| Crystal | Space group | Functional | Remark | Result |
|---|---|---|---|---|
| Ga₆In₆S₆TeSe₅ | P31m, no. 157 | PET-OMat-S+D3(BJ) (machine-learned potential) | - | shear modulus (Hill average) 15.25 GPa; Young's modulus (Hill average) 38.85 GPa; highest zone-centre vibration of the computed cell 312.1 cm⁻¹; energy of mixing from InGaSSe and InGaSTe in the P-6m2 structure 0.133 meV/atom |
| SnSi₃O₈ | P2, no. 3 | MACE-MPA-0 (machine-learned potential) | - | shear modulus (Hill average) 149.3 GPa; Young's modulus (Hill average) 377.9 GPa; highest zone-centre vibration of the computed cell 850.2 cm⁻¹; energy of mixing from SnO2 and SiO2 in the Pbcn structure 81.03 meV/atom; Poisson's ratio (Hill average) 0.265; longitudinal speed of sound in a polycrystal 9.545 km/s |
| In₂ClI | C2/m, no. 12 | PET-OMat-S (machine-learned potential) | - | shear modulus (Hill average) 4.98 GPa; Young's modulus (Hill average) 12.76 GPa; Poisson's ratio (Hill average) 0.281; longitudinal speed of sound in a polycrystal 1.896 km/s; transverse speed of sound in a polycrystal 1.047 km/s; elastic Debye temperature 105.4 K |
| Hg₃MgS₃O | P3m1, no. 156 | GGA-PBEsol | doubtful | shear modulus (Hill average) 10.87 GPa; Young's modulus (Hill average) 30.88 GPa; elastic constant C11 76.68 GPa; elastic constant C12 56.90 GPa; elastic constant C13 53.51 GPa; elastic constant C33 99.27 GPa |
| ScTaNb2Re2 | Imm2 | PET-OMAD-S (machine-learned potential) | - | shear modulus (Hill average) 59.94 GPa; Young's modulus (Hill average) 163.1 GPa; highest zone-centre vibration of the computed cell 328.2 cm⁻¹; energy of mixing from ScNb3Re2 and ScTa3Re2 in the Cm structure 12.05 meV/atom |
| Bi2InSbSe6 | Cm | PET-OMat-S+D3(BJ) (machine-learned potential) | - | shear modulus (Hill average) 18.87 GPa; Young's modulus (Hill average) 48.44 GPa; highest zone-centre vibration of the computed cell 192.0 cm⁻¹; Poisson's ratio (Hill average) 0.284 |
| LiK₂As | Cmcm, no. 63 | PET-OMat-S (machine-learned potential) | - | shear modulus (Hill average) 8.21 GPa; Young's modulus (Hill average) 21.02 GPa |
| WMoC | R3m | PET-OMat-S (machine-learned potential) | - | shear modulus (Hill average) 108.5 GPa; Young's modulus (Hill average) 288.4 GPa; elastic constant C11 434.6 GPa; elastic constant C12 165.9 GPa; elastic constant C13 216.9 GPa; elastic constant C33 480.6 GPa |